{"formula": "water-solvated [Ge(C2H3O2)(C2H4O2)(OH)3] complex", "case": "trigonal bipyramidal, singlet, ligand bound by 2 carboxyl O, protonated at carboxyl O; ligand, in any protonation state: acetate", "xc": "ωB97M-V/SMD//B3LYP-D4 with no outer waters", "lowest Ge–O(carboxyl) Wiberg bond index": 0.31, "largest Wiberg bond index between Ge and a carboxyl O of the ligand": 0.54, "WBI_min(Ge–OH)": 0.72, "greatest Wiberg bond index from Ge to a hydroxido ligand": 0.77}
{"formula": "[Ge(C3H2O4)(OH)3(H2O)]⁻ anion in water", "case": "distorted octahedral, singlet, ligand bound by 2 carboxyl O; ligand, in any protonation state: malonate", "xc": "ωB97M-V/SMD//B3LYP-D4 with no outer waters", "lowest Ge–O(carboxyl) Wiberg bond index": 0.47, "largest Wiberg bond index between Ge and a carboxyl O of the ligand": 0.48, "Ge–hydroxido Wiberg BO": 0.66, "Ge–O(H2O) WBI": 0.24}